First-principles data

| compound | system | method | remark | core-level Hf 4f7/2 binding-energy shift (relative to the substrate's own line) [eV] |
|---|---|---|---|---|
| hydroxylated monoclinic HfO2(-111), with 2.3 terminal OH and 2.3 bridging OH per nm² | surface Hf atom (bonded to 6 O and H; 1.6 Å below the adsorbate-free surface's top heavy atom) beside the adsorbed product of the step O-SiH2(NEt2)* + H2O → O-SiH2(OH)* + HNEt2 (earlier: SiH2(NEt2)2 binds at O-H and loses NEt2 as HNEt2), coverage 0.76 per nm² | HSE06 ΔSCF on r²SCAN+rVV10 geometries | its lab check passed, but had no case like this; the product may have lower forms; less sure for a transition metal in a compound | 0.03 |